Relaxed structures from a DFT study of Fe on Sc's site in ScAl7N8 (Cm)

They can include metastable forms and reference structures, such as a clean host or a free molecule. Learned potentials proposed many of the starting structures, and made any amorphous part.

A periodic cell (Al28FeN32Sc3, charge -2, atomic moments summing to 2.7 μB), relaxed in r2SCAN:
64
Lattice="-5.0116 6.3218 5.4805 5.0116 6.3218 -5.4805 -5.0257 6.3218 -5.484" pbc="T T T"
Al 0.01 11.067 -8.26
N -0.636 9.488 -7.424
Al -2.518 9.484 -7.328
Al -2.443 12.643 -7.306
N -0.531 12.643 -7.286
Al -0.06 6.321 -5.459
N 1.889 6.322 -5.468
Al -5 9.416 -5.453
N -3.037 9.491 -5.468
Sc -0.014 9.485 -5.48
N 2.058 9.474 -5.486
N -2.957 12.643 -5.477
N -3.036 15.795 -5.469
Al -4.999 15.871 -5.453
Al -2.501 7.871 -4.554
Al 2.576 7.872 -4.562
N -0.592 7.834 -4.476
N -5.619 7.972 -4.498
N -5.605 10.958 -4.509
Al -2.469 11.076 -4.529
N -0.586 11.156 -4.479
Al -2.469 14.21 -4.529
N -5.605 14.328 -4.51
N -5.619 17.315 -4.499
Al -5.001 7.897 -2.78
N -3.085 4.726 -2.721
Al 0.03 4.751 -2.733
N 1.936 4.761 -2.721
N -3.085 7.917 -2.721
Al 0.03 7.891 -2.733
N 1.936 7.882 -2.721
Al -4.994 11.04 -2.745
N -3.087 11.045 -2.724
Al 0.019 11.114 -2.681
Al -4.994 14.247 -2.745
N -3.088 14.242 -2.724
Al -2.516 6.321 -1.852
N -0.63 6.321 -1.938
N -5.647 9.476 -1.944
N -5.548 12.643 -1.868
N -0.654 12.643 -1.926
Al -2.442 3.161 -1.826
N -0.528 3.163 -1.824
Al -7.528 9.481 -1.848
Al -2.441 9.482 -1.827
N -0.527 9.48 -1.823
Al -7.487 12.643 -1.817
Al -2.494 12.643 -1.801
Al -4.987 6.321 0.04
N -3.027 6.321 0.016
Sc -0.01 6.321 0.001
Sc -5.025 9.48 0.001
N -2.953 9.49 -0.006
Fe -9.815 12.643 -0.032
N -7.764 12.643 -0.011
Al -2.461 4.711 0.941
Al -2.461 7.932 0.941
Al -7.513 11.094 0.927
Al -2.436 11.093 0.918
N -5.598 7.809 1.001
N -5.604 11.13 1.004
N -3.076 4.747 2.745
N -3.076 7.896 2.745
Al -4.993 7.851 2.799

A periodic cell (Al28FeN32Sc3, net moment 5 μB), relaxed in HSE06:
64
Lattice="-5.0116 6.3218 5.4805 5.0116 6.3218 -5.4805 -5.0257 6.3218 -5.484" pbc="T T T"
Al 0.024 11.064 -8.233
N -0.626 9.498 -7.427
Al -2.515 9.488 -7.332
Al -2.448 12.643 -7.308
N -0.529 12.643 -7.298
Fe -4.981 6.322 -5.483
Al 0.015 6.321 -5.459
N 1.942 6.321 -5.467
Al -4.988 9.461 -5.466
N -3.035 9.485 -5.471
Sc -0.017 9.486 -5.482
N 2.058 9.473 -5.48
N -2.969 12.643 -5.484
Al -4.988 15.826 -5.466
N -3.035 15.801 -5.471
Al 2.557 7.892 -4.556
N -0.604 7.812 -4.505
N -5.577 7.917 -4.542
Al -2.49 7.886 -4.543
N -5.6 10.954 -4.5
Al -2.473 11.081 -4.534
N -0.584 11.156 -4.476
Al -2.473 14.205 -4.534
N -5.6 14.332 -4.5
N -5.577 17.37 -4.542
Al -4.988 7.901 -2.752
N -3.08 4.729 -2.728
Al 0.029 4.761 -2.744
N 1.946 4.757 -2.737
N -3.08 7.914 -2.728
Al 0.029 7.882 -2.744
N 1.946 7.885 -2.737
Al -4.989 11.041 -2.735
N -3.073 11.056 -2.718
Al 0.03 11.086 -2.708
Al -4.989 14.246 -2.735
N -3.073 14.231 -2.718
N -0.618 6.321 -1.933
Al -7.526 9.477 -1.851
N -5.637 9.466 -1.947
Al -2.438 3.162 -1.826
N -0.52 3.165 -1.826
Al -2.507 6.322 -1.845
Al -2.437 9.481 -1.826
N -0.52 9.478 -1.826
Al -7.474 12.643 -1.829
N -5.556 12.643 -1.828
Al -2.5 12.643 -1.813
N -0.594 12.643 -1.841
Al -4.981 6.321 0.037
N -3.02 6.321 0.019
Sc -0.013 6.321 0.004
Sc -5.028 9.479 -0.001
N -2.953 9.492 0
N -8.024 12.643 -0.005
Al -2.462 4.716 0.947
Al -2.462 7.927 0.947
Al -7.501 11.078 0.937
Al -2.454 11.073 0.924
N -5.596 7.808 1.004
N -5.616 11.152 0.975
N -3.073 4.753 2.759
Al -4.981 7.879 2.773
N -3.073 7.89 2.759

A periodic cell (Al28FeN32Sc3, charge -1, net moment 4 μB), relaxed in HSE06:
64
Lattice="-5.0116 6.3218 5.4805 5.0116 6.3218 -5.4805 -5.0257 6.3218 -5.484" pbc="T T T"
Al 0.012 11.058 -8.253
N -0.631 9.49 -7.419
Al -2.519 9.486 -7.328
Al -2.444 12.643 -7.31
N -0.529 12.642 -7.296
N -2.916 6.331 -5.48
Al -0.002 6.321 -5.457
N 1.931 6.322 -5.466
Al -4.994 9.451 -5.456
N -3.034 9.489 -5.469
Sc -0.008 9.483 -5.484
N 2.06 9.476 -5.482
N -2.961 12.644 -5.481
Al -4.993 15.836 -5.455
N -3.033 15.802 -5.469
Al 2.584 7.889 -4.556
N -0.588 7.823 -4.495
Al -2.483 7.878 -4.547
N -5.585 7.973 -4.508
N -5.6 10.969 -4.504
Al -2.468 11.076 -4.533
N -0.58 11.148 -4.489
Al -2.469 14.21 -4.532
N -5.602 14.316 -4.506
N -5.604 17.311 -4.518
Al -4.993 7.906 -2.761
N -3.084 4.729 -2.725
Al 0.028 4.757 -2.74
N 1.939 4.759 -2.728
N -3.078 7.915 -2.724
Al 0.031 7.885 -2.739
N 1.944 7.884 -2.731
Al -4.992 11.042 -2.737
N -3.081 11.048 -2.723
Al 0.025 11.097 -2.705
Al -4.995 14.245 -2.739
N -3.083 14.239 -2.723
N -0.624 6.321 -1.933
N -5.64 9.476 -1.936
N -0.633 12.632 -1.912
Al -2.44 3.163 -1.828
N -0.524 3.163 -1.827
Al -2.513 6.321 -1.847
Al -7.528 9.479 -1.848
Al -2.439 9.479 -1.826
N -0.522 9.476 -1.826
Al -7.48 12.647 -1.809
N -5.55 12.644 -1.838
Al -2.495 12.643 -1.817
Al -4.985 6.321 0.035
N -3.026 6.321 0.018
Sc -0.005 6.321 -0.001
Sc -5.025 9.481 0.001
N -2.958 9.486 -0.003
Fe -9.984 12.648 -0.014
Al -2.46 4.718 0.947
Al -2.463 7.925 0.946
Al -7.505 11.098 0.932
Al -2.439 11.074 0.926
N -5.595 7.813 0.996
N -5.606 11.144 0.985
N -3.071 4.752 2.756
Al -4.991 7.858 2.781
N -3.076 7.892 2.755

A periodic cell (Al28FeN32Sc3, charge -2, net moment 3 μB), relaxed in HSE06:
64
Lattice="-5.0116 6.3218 5.4805 5.0116 6.3218 -5.4805 -5.0257 6.3218 -5.484" pbc="T T T"
Al -0.011 11.077 -8.201
N -0.637 9.502 -7.362
Al -2.527 9.508 -7.303
Al -2.453 12.661 -7.284
N -0.538 12.662 -7.247
N 1.886 6.339 -5.451
N -2.824 6.399 -5.507
N 2.064 9.493 -5.474
Sc -5.039 12.68 -5.468
N -2.969 12.653 -5.454
N -2.98 15.771 -5.462
Al -4.959 15.956 -5.457
Al -0.047 6.345 -5.447
Al -5.01 9.437 -5.437
N -3.044 9.524 -5.447
Sc 0 9.51 -5.435
Fe -4.794 18.66 -5.449
Al 2.601 7.885 -4.555
Al -2.497 7.92 -4.535
N -0.6 7.851 -4.474
N -5.591 7.956 -4.513
N -5.595 10.989 -4.503
Al -2.46 11.097 -4.501
Al -2.46 14.207 -4.504
N -5.594 14.367 -4.507
N -0.572 11.167 -4.436
N -5.717 17.298 -4.405
Al -5.011 7.906 -2.777
N -3.102 4.748 -2.719
Al -0.001 4.778 -2.72
N 1.901 4.78 -2.687
N -3.096 7.931 -2.712
Al 0.018 7.902 -2.724
N 1.932 7.892 -2.721
Al -4.993 11.056 -2.732
N -3.086 11.071 -2.699
Al -5.003 14.281 -2.733
N -3.095 14.257 -2.705
Al 0.031 11.131 -2.601
N -0.64 6.342 -1.913
N -5.638 9.488 -1.938
N -5.543 12.666 -1.852
N -0.639 12.682 -1.874
Al -2.447 3.18 -1.822
N -0.536 3.188 -1.812
Al -2.526 6.341 -1.84
Al -7.522 9.486 -1.847
Al -2.458 9.495 -1.807
N -0.549 9.471 -1.813
Al -7.465 12.673 -1.829
Al -2.483 12.668 -1.78
N -3.018 6.344 0.033
Sc -5.078 9.49 0.013
N -3.009 9.509 0.006
Al -4.98 6.336 0.08
Al -7.555 11.125 0.898
Al -2.454 4.732 0.956
N -5.588 7.822 1.031
Al -2.459 7.97 0.952
Al -2.512 11.097 0.956
N -5.625 11.161 1.002
N -3.057 4.765 2.758
Al -4.997 7.876 2.82
N -3.077 7.922 2.759

A periodic cell (Al28FeN32Sc3, charge -3, net moment 2 μB), relaxed in HSE06:
64
Lattice="-5.0116 6.3218 5.4805 5.0116 6.3218 -5.4805 -5.0257 6.3218 -5.484" pbc="T T T"
Al 0.042 11.164 -8.307
N -0.621 9.536 -7.397
Al -2.509 9.522 -7.316
Al -2.458 12.651 -7.279
N -0.552 12.668 -7.229
N 1.851 6.346 -5.457
N -2.794 6.441 -5.548
Al -0.089 6.352 -5.458
Sc -0.001 9.526 -5.465
N 2.063 9.48 -5.455
Sc -5.036 12.693 -5.466
N -2.926 15.742 -5.466
Al -4.939 16.019 -5.478
Al -4.999 9.432 -5.44
N -3.033 9.529 -5.448
N -2.968 12.645 -5.443
Al 2.598 7.872 -4.555
Al -2.488 7.926 -4.535
N -0.591 7.872 -4.477
N -5.598 7.958 -4.53
N -5.588 10.99 -4.515
Al -2.449 11.095 -4.495
Al -2.449 14.194 -4.494
N -5.589 14.387 -4.52
N -0.562 11.166 -4.42
N -5.838 17.262 -4.426
Al -4.982 7.854 -2.811
Al -0.031 4.771 -2.719
N 1.866 4.782 -2.68
N -3.071 7.932 -2.709
Al 0.019 7.909 -2.726
N 1.934 7.885 -2.719
Al -4.987 11.051 -2.742
N -3.082 11.068 -2.699
N -3.088 14.247 -2.698
Al -4.999 14.3 -2.745
N -3.042 4.711 -2.646
Al 0.041 11.136 -2.57
N -5.625 9.471 -1.971
N -0.635 6.35 -1.912
Al -7.507 9.479 -1.853
Al -7.462 12.678 -1.852
N -5.543 12.668 -1.877
Al -2.433 3.157 -1.793
N -0.527 3.17 -1.802
Al -2.518 6.333 -1.834
Al -2.467 9.493 -1.795
N -0.558 9.47 -1.819
Al -2.475 12.661 -1.768
N -0.635 12.679 -1.847
N -3.015 6.343 0.039
Sc -5.153 9.488 0.009
N -3.077 9.492 -0.005
Al -4.977 6.332 0.084
Fe -9.723 12.29 0.212
Al -2.447 4.727 0.949
Al -2.46 7.985 0.939
Al -2.593 11.088 0.944
Al -7.632 11.154 0.919
N -5.655 11.175 1.004
N -5.581 7.805 1.051
N -3.045 4.761 2.748
N -3.065 7.932 2.746
Al -4.986 7.86 2.835

A periodic cell (Al28FeN32Sc3, charge +1), relaxed in HSE06:
64
Lattice="-5.0116 6.3218 5.4805 5.0116 6.3218 -5.4805 -5.0257 6.3218 -5.484" pbc="T T T"
Al 0.039 11.09 -8.212
N -0.617 9.523 -7.434
Al -2.506 9.502 -7.328
Al -2.45 12.644 -7.292
N -0.526 12.644 -7.272
Fe -4.986 6.322 -5.464
N -3.142 6.323 -5.47
Al 0.006 6.322 -5.452
N 1.926 6.323 -5.457
Al -4.964 9.463 -5.479
N -3.024 9.493 -5.462
Sc -0.025 9.496 -5.47
N 2.061 9.461 -5.461
Sc -5.044 12.644 -5.459
N -2.973 12.645 -5.469
Al -4.964 15.827 -5.479
N -3.024 15.797 -5.463
N -5.536 7.819 -4.591
Al 2.543 7.876 -4.554
N -5.538 17.469 -4.591
N -0.629 7.809 -4.508
Al -2.508 7.902 -4.524
N -5.591 10.926 -4.489
Al -2.47 11.09 -4.513
Al -2.471 14.199 -4.513
N -5.591 14.363 -4.49
N -0.578 11.167 -4.431
N -3.078 4.732 -2.711
Al 0.026 4.769 -2.743
N 1.951 4.764 -2.741
Al -4.971 7.877 -2.731
N -3.077 7.914 -2.712
Al 0.028 7.875 -2.743
N 1.953 7.881 -2.741
Al -4.986 11.036 -2.722
N -3.064 11.066 -2.695
Al 0.051 11.068 -2.676
N -3.064 14.224 -2.695
Al -4.987 14.254 -2.722
N -5.628 9.445 -1.955
N -0.608 6.323 -1.918
Al -2.437 3.164 -1.81
N -0.518 3.174 -1.816
Al -2.494 6.323 -1.825
Al -7.517 9.466 -1.847
Al -2.436 9.482 -1.81
N -0.517 9.472 -1.818
Al -7.492 12.645 -1.832
N -5.577 12.645 -1.813
Al -2.512 12.645 -1.783
N -0.548 12.645 -1.706
N -3.005 6.323 0.039
Sc -5.038 9.471 0.01
N -2.951 9.506 0.018
Al -4.967 6.323 0.066
Al -2.471 11.091 0.926
Al -2.455 4.709 0.96
N -5.59 7.8 1.049
Al -2.455 7.937 0.96
Al -7.523 11.066 0.957
N -5.643 11.158 0.972
N -3.065 4.747 2.774
Al -4.961 7.901 2.804
N -3.065 7.899 2.774

A periodic cell (Al28FeN32Sc3, charge +1, net moment 4 μB), relaxed in HSE06:
64
Lattice="-5.0116 6.3218 5.4805 5.0116 6.3218 -5.4805 -5.0257 6.3218 -5.484" pbc="T T T"
Al 0.031 11.072 -8.202
N -0.625 9.507 -7.416
Al -2.512 9.496 -7.325
Al -2.45 12.645 -7.298
N -0.53 12.645 -7.283
Al -2.513 15.793 -7.325
Fe -4.985 6.323 -5.466
N -3.101 6.324 -5.459
N 1.953 6.323 -5.455
Al -4.975 9.478 -5.468
N -3.031 9.495 -5.461
Sc -0.016 9.488 -5.469
N 2.069 9.461 -5.461
Sc -5.036 12.645 -5.464
N -2.967 12.645 -5.474
Al -4.975 15.812 -5.468
N -3.032 15.795 -5.46
Al 0.02 6.323 -5.448
N -0.633 7.804 -4.503
N -5.522 7.893 -4.549
Al -2.507 7.933 -4.502
Al 2.562 7.888 -4.546
N -5.597 10.948 -4.486
Al -2.468 11.092 -4.521
N -0.579 11.158 -4.458
Al -2.468 14.197 -4.521
N -5.596 14.341 -4.486
N -5.524 17.395 -4.548
N -3.081 4.726 -2.702
Al 0.024 4.768 -2.736
N 1.951 4.761 -2.742
Al -4.979 7.895 -2.721
N -3.08 7.919 -2.702
Al 0.024 7.877 -2.736
N 1.951 7.884 -2.742
Al -4.991 11.037 -2.721
N -3.068 11.066 -2.701
Al 0.037 11.072 -2.696
N -3.067 14.223 -2.701
Al -4.991 14.252 -2.72
N -0.613 6.323 -1.92
N -5.637 9.46 -1.936
Al -7.491 12.645 -1.865
Al -2.437 3.156 -1.807
N -0.52 3.171 -1.817
Al -2.5 6.323 -1.824
Al -2.437 9.489 -1.807
N -0.521 9.475 -1.816
N -5.58 12.645 -1.803
Al -2.499 12.645 -1.8
N -0.554 12.644 -1.797
N -3.012 6.323 0.035
Sc -5.028 9.48 0.011
N -2.943 9.506 0.02
Al -4.973 6.323 0.053
Al -2.449 11.078 0.934
Al -2.458 4.714 0.956
N -5.59 7.809 1.023
Al -2.457 7.932 0.956
Al -7.52 11.035 0.979
N -5.645 11.164 0.977
N -3.072 4.748 2.77
Al -4.974 7.895 2.784
N -3.072 7.897 2.769

A periodic cell (Al28FeN32Sc3, charge -2, net moment 3 μB), relaxed in HSE06:
64
Lattice="-5.0116 6.3218 5.4805 5.0116 6.3218 -5.4805 -5.0257 6.3218 -5.484" pbc="T T T"
Al 0.01 11.055 -8.237
N -0.62 9.468 -7.427
Al -2.504 9.489 -7.32
Al -2.434 12.658 -7.31
N -0.52 12.657 -7.299
Fe -4.985 6.344 -5.483
N -3.031 9.501 -5.45
Sc -0.035 9.478 -5.485
N 2.025 9.477 -5.469
N -2.901 12.659 -5.501
N -2.938 6.345 -5.44
Al -0.012 6.337 -5.409
N 1.926 6.337 -5.45
Al -5.003 9.459 -5.444
N -3.031 15.819 -5.45
Al -5.004 15.859 -5.444
Sc -4.999 12.658 -5.33
N -0.597 7.838 -4.45
Al -2.488 7.891 -4.513
Al 2.574 7.906 -4.541
N -5.593 7.978 -4.494
N -5.67 10.918 -4.51
Al -2.472 11.108 -4.514
N -0.579 11.156 -4.484
Al -2.473 14.209 -4.513
N -5.672 14.397 -4.513
N -5.609 17.336 -4.505
Al -4.972 11.156 -2.784
Al -4.973 14.16 -2.787
N -3.085 4.747 -2.696
Al 0.027 4.784 -2.693
N 1.942 4.767 -2.715
Al -4.995 7.94 -2.745
N -3.08 7.926 -2.694
Al 0.029 7.888 -2.693
N 1.946 7.907 -2.717
N -3.05 11.047 -2.695
Al 0.009 11.106 -2.697
N -3.05 14.27 -2.694
N -0.608 6.336 -1.879
N -5.631 9.527 -1.943
N -0.634 12.648 -1.902
Al -2.441 3.182 -1.801
N -0.523 3.175 -1.807
Al -2.491 6.336 -1.811
Al -7.515 9.507 -1.839
Al -2.442 9.491 -1.799
N -0.523 9.493 -1.808
Al -7.497 12.662 -1.77
Al -2.497 12.657 -1.809
N -5.593 12.659 -1.741
Al -5.003 6.336 0.04
N -3.05 6.336 0.038
Sc -5.053 9.517 0.001
N -2.994 9.516 0.011
Al -2.446 11.087 0.94
Al -2.496 4.721 0.96
N -5.593 7.835 1.002
Al -2.498 7.951 0.959
Al -7.508 11.114 0.966
N -5.613 11.16 1.03
N -3.094 4.772 2.78
Al -5.005 7.878 2.789
N -3.096 7.901 2.78

A periodic cell (Al28FeN32Sc3, charge +2, net moment 1 μB), relaxed in HSE06:
64
Lattice="-5.0116 6.3218 5.4805 5.0116 6.3218 -5.4805 -5.0257 6.3218 -5.484" pbc="T T T"
Al 0.047 11.099 -8.189
N -0.617 9.533 -7.441
Al -2.503 9.506 -7.332
Al -2.455 12.645 -7.289
N -0.528 12.643 -7.267
Fe -4.984 6.326 -5.462
N -3.184 6.324 -5.464
Al -0.005 6.322 -5.458
N 1.913 6.324 -5.454
Al -4.948 9.486 -5.501
N -3.02 9.495 -5.464
Sc -0.028 9.499 -5.472
N 2.066 9.453 -5.458
Sc -5.045 12.645 -5.456
N -2.975 12.644 -5.469
Al -4.945 15.805 -5.498
N -3.016 15.795 -5.465
N -5.505 7.793 -4.614
Al 2.515 7.871 -4.555
N -5.525 17.497 -4.626
N -0.637 7.807 -4.513
Al -2.505 7.93 -4.506
N -5.587 10.917 -4.49
Al -2.468 11.098 -4.511
Al -2.469 14.191 -4.511
N -5.589 14.373 -4.491
N -0.575 11.168 -4.424
N -3.081 4.73 -2.707
Al 0.025 4.776 -2.745
N 1.952 4.766 -2.744
Al -4.961 7.868 -2.703
N -3.077 7.915 -2.708
Al 0.025 7.87 -2.745
N 1.956 7.88 -2.747
Al -4.986 11.031 -2.722
Al 0.065 11.043 -2.683
N -3.061 11.068 -2.692
N -3.064 14.222 -2.693
Al -4.988 14.26 -2.724
N -5.626 9.436 -1.959
N -0.605 6.323 -1.917
Al -7.511 9.462 -1.852
Al -7.492 12.647 -1.862
Al -2.438 3.158 -1.807
N -0.519 3.176 -1.82
Al -2.488 6.322 -1.822
Al -2.436 9.487 -1.806
N -0.516 9.469 -1.818
N -5.586 12.646 -1.815
Al -2.55 12.646 -1.778
N -0.548 12.634 -1.663
N -3.001 6.323 0.04
Sc -5.041 9.467 0.01
N -2.95 9.514 0.021
Al -4.96 6.323 0.075
Al -2.5 11.096 0.926
Al -2.451 4.706 0.956
Al -2.453 7.94 0.955
Al -7.519 11.042 0.976
N -5.65 11.16 0.968
N -5.589 7.797 1.06
N -3.061 4.745 2.773
Al -4.95 7.922 2.799
N -3.065 7.901 2.773

A periodic cell (Al28FeN32Sc3, charge +2, net moment 3 μB), relaxed in DD-RSH-CAM:
64
Lattice="-5.0116 6.3218 5.4805 5.0116 6.3218 -5.4805 -5.0257 6.3218 -5.484" pbc="T T T"
Al 0.051 11.083 -8.16
N -0.625 9.515 -7.428
Al -2.509 9.495 -7.332
Al -2.452 12.645 -7.285
N -0.528 12.645 -7.269
Al 0.004 6.323 -5.454
N 1.942 6.323 -5.465
Al -4.939 9.494 -5.499
N -3.021 9.487 -5.461
Sc -0.019 9.49 -5.474
N 2.073 9.452 -5.458
Sc -5.043 12.645 -5.454
N -2.976 12.645 -5.468
Al -4.939 15.795 -5.499
N -3.021 15.803 -5.461
N -3.07 6.323 -5.44
N -0.621 7.805 -4.5
N -5.548 7.877 -4.521
Al -2.487 7.939 -4.486
Al 2.496 7.875 -4.538
N -5.594 10.918 -4.492
Al -2.465 11.095 -4.52
N -0.579 11.157 -4.464
Al -2.465 14.194 -4.52
N -5.594 14.371 -4.492
N -5.548 17.412 -4.521
N -3.074 4.726 -2.695
Al 0.022 4.772 -2.73
N 1.945 4.764 -2.733
Al -4.96 7.885 -2.68
N -3.074 7.92 -2.696
Al 0.022 7.873 -2.73
N 1.946 7.881 -2.733
Al -4.986 11.026 -2.727
N -3.071 11.06 -2.706
Al 0.037 11.07 -2.714
N -3.072 14.229 -2.705
Al -4.986 14.263 -2.728
N -0.609 6.323 -1.91
Al -7.521 9.473 -1.851
N -5.637 9.453 -1.947
Al -7.485 12.645 -1.888
Al -2.431 3.149 -1.804
N -0.516 3.164 -1.817
Al -2.489 6.323 -1.817
Al -2.431 9.497 -1.804
N -0.516 9.482 -1.817
N -5.581 12.645 -1.813
Al -2.521 12.645 -1.821
N -0.581 12.644 -1.814
N -3.001 6.323 0.04
Sc -5.031 9.478 0.006
N -2.938 9.516 0.023
Al -4.966 6.323 0.064
Al -2.516 11.093 0.943
Al -2.455 4.706 0.956
N -5.59 7.81 1.017
Al -2.455 7.94 0.956
Al -7.499 11.029 0.995
N -5.632 11.162 0.981
N -3.074 4.749 2.766
Al -4.974 7.897 2.767
N -3.074 7.897 2.766
Fe -5.012 6.323 5.447

A periodic cell (Al28FeN32Sc3, net moment 5 μB), relaxed in DD-RSH-CAM with forces of up to 0.15 eV/Å left:
64
Lattice="-5.0116 6.3218 5.4805 5.0116 6.3218 -5.4805 -5.0257 6.3218 -5.484" pbc="T T T"
Al 0.022 11.057 -8.231
N -0.629 9.494 -7.425
Al -2.516 9.486 -7.332
Al -2.446 12.643 -7.309
N -0.529 12.643 -7.303
Fe -4.988 6.322 -5.482
Al 0.022 6.321 -5.455
N 1.953 6.321 -5.466
Al -4.991 9.467 -5.462
N -3.036 9.483 -5.469
Sc -0.015 9.484 -5.482
N 2.059 9.476 -5.481
N -2.968 12.643 -5.484
Al -4.991 15.82 -5.461
N -3.036 15.804 -5.47
Al 2.558 7.898 -4.553
N -0.6 7.81 -4.503
N -5.579 7.926 -4.538
Al -2.483 7.884 -4.543
N -5.602 10.959 -4.498
Al -2.473 11.082 -4.535
N -0.586 11.156 -4.482
Al -2.473 14.205 -4.535
N -5.602 14.328 -4.498
N -5.579 17.361 -4.537
Al -4.989 7.908 -2.75
N -3.082 4.729 -2.729
Al 0.028 4.762 -2.743
N 1.945 4.756 -2.734
N -3.081 7.914 -2.729
Al 0.028 7.881 -2.743
N 1.944 7.887 -2.735
Al -4.989 11.041 -2.735
N -3.074 11.054 -2.719
Al 0.027 11.086 -2.716
Al -4.989 14.246 -2.735
N -3.074 14.232 -2.72
N -0.619 6.321 -1.934
Al -7.527 9.479 -1.851
N -5.64 9.47 -1.945
N -0.595 12.643 -1.852
Al -2.437 3.162 -1.827
N -0.52 3.163 -1.825
Al -2.507 6.322 -1.846
Al -2.436 9.481 -1.827
N -0.52 9.48 -1.825
Al -7.468 12.643 -1.827
N -5.553 12.643 -1.825
Al -2.5 12.643 -1.818
Al -4.983 6.321 0.035
N -3.021 6.321 0.017
Sc -0.012 6.321 0.003
Sc -5.027 9.481 -0.001
N -2.952 9.489 -0.001
N -8.022 12.643 -0.004
Al -2.462 4.717 0.948
Al -2.462 7.926 0.948
Al -7.495 11.08 0.937
Al -2.454 11.067 0.928
N -5.598 7.809 0.998
N -5.612 11.154 0.977
N -3.076 4.755 2.76
Al -4.984 7.879 2.764
N -3.076 7.888 2.76

A periodic cell (Al28FeN32Sc3, charge -1, net moment 4 μB), relaxed in DD-RSH-CAM with forces of up to 0.16 eV/Å left:
64
Lattice="-5.0116 6.3218 5.4805 5.0116 6.3218 -5.4805 -5.0257 6.3218 -5.484" pbc="T T T"
Al 0.01 11.052 -8.253
N -0.633 9.487 -7.416
Al -2.52 9.485 -7.327
Al -2.442 12.643 -7.31
N -0.529 12.641 -7.299
N -2.905 6.33 -5.478
Al 0.001 6.32 -5.454
N 1.938 6.322 -5.466
Al -4.997 9.457 -5.453
N -3.035 9.487 -5.467
Sc -0.007 9.482 -5.484
N 2.06 9.478 -5.482
N -2.959 12.643 -5.481
Al -4.995 15.831 -5.451
N -3.032 15.803 -5.468
Al 2.586 7.894 -4.553
N -0.582 7.821 -4.492
Al -2.475 7.876 -4.547
N -5.591 7.993 -4.497
N -5.601 10.974 -4.502
Al -2.465 11.076 -4.534
N -0.581 11.148 -4.494
Al -2.467 14.21 -4.534
N -5.603 14.312 -4.504
N -5.611 17.292 -4.51
Al -4.993 7.912 -2.759
N -3.085 4.728 -2.725
Al 0.027 4.759 -2.739
N 1.936 4.758 -2.725
N -3.078 7.914 -2.725
Al 0.032 7.884 -2.737
N 1.943 7.885 -2.729
Al -4.992 11.043 -2.738
N -3.082 11.046 -2.725
Al 0.024 11.1 -2.713
Al -4.996 14.246 -2.739
N -3.086 14.241 -2.726
N -0.626 6.321 -1.934
N -5.641 9.481 -1.935
N -0.642 12.632 -1.932
Al -2.439 3.163 -1.827
N -0.525 3.162 -1.828
Al -2.514 6.32 -1.848
Al -7.527 9.48 -1.847
Al -2.437 9.478 -1.827
N -0.522 9.478 -1.826
Al -7.477 12.647 -1.807
N -5.549 12.644 -1.838
Al -2.498 12.644 -1.823
Al -4.988 6.323 0.034
N -3.028 6.321 0.017
Sc -0.003 6.321 -0.002
Sc -5.022 9.482 0
N -2.955 9.484 -0.004
Fe -9.996 12.649 -0.012
Al -2.459 4.719 0.946
Al -2.461 7.923 0.947
Al -7.499 11.1 0.933
Al -2.439 11.068 0.93
N -5.595 7.815 0.992
N -5.603 11.144 0.988
N -3.071 4.752 2.755
Al -4.994 7.855 2.774
N -3.078 7.891 2.754

A periodic cell (Al28FeN32Sc3, charge -2, net moment 3 μB), relaxed in DD-RSH-CAM with forces of up to 0.11 eV/Å left:
64
Lattice="-5.0116 6.3218 5.4805 5.0116 6.3218 -5.4805 -5.0257 6.3218 -5.484" pbc="T T T"
Al -0.015 11.069 -8.188
N -0.639 9.498 -7.355
Al -2.527 9.503 -7.295
Al -2.452 12.658 -7.278
N -0.539 12.66 -7.246
N 1.897 6.338 -5.454
N -2.842 6.391 -5.492
N 2.073 9.487 -5.47
Sc -5.036 12.688 -5.465
N -2.954 15.782 -5.456
Al -4.959 15.995 -5.48
Fe -4.872 18.726 -5.487
Al -0.035 6.344 -5.448
Al -5.007 9.435 -5.432
N -3.041 9.514 -5.44
Sc 0.007 9.509 -5.427
N -2.963 12.654 -5.449
N -0.59 7.842 -4.474
N -5.585 7.937 -4.515
Al -2.483 7.912 -4.532
Al 2.601 7.881 -4.55
N -5.592 10.986 -4.509
Al -2.457 11.096 -4.498
Al -2.454 14.212 -4.506
N -5.592 14.385 -4.51
N -0.569 11.166 -4.427
N -5.728 17.313 -4.379
Al -5.007 7.906 -2.774
N -3.103 4.746 -2.72
Al 0.002 4.773 -2.713
N 1.898 4.775 -2.677
N -3.099 7.92 -2.716
Al 0.017 7.892 -2.725
N 1.936 7.892 -2.716
Al -4.994 11.056 -2.739
N -3.092 11.067 -2.701
Al -5.004 14.284 -2.739
N -3.099 14.263 -2.71
Al 0.038 11.125 -2.573
N -5.638 9.487 -1.951
N -0.641 6.334 -1.915
N -5.545 12.665 -1.85
N -0.664 12.7 -1.91
Al -2.448 3.176 -1.818
N -0.538 3.182 -1.81
Al -2.526 6.338 -1.836
N -0.572 9.447 -1.831
Al -7.522 9.493 -1.845
Al -2.466 9.487 -1.811
Al -7.464 12.666 -1.818
Al -2.499 12.67 -1.796
N -3.016 6.344 0.035
Sc -5.082 9.492 0.006
N -3.012 9.508 0.006
Al -4.978 6.33 0.085
Al -7.528 11.122 0.909
Al -2.447 4.732 0.951
N -5.583 7.82 1.021
Al -2.454 7.975 0.952
Al -2.516 11.089 0.966
N -5.615 11.167 1.005
N -3.046 4.768 2.747
Al -4.996 7.881 2.8
N -3.073 7.919 2.763
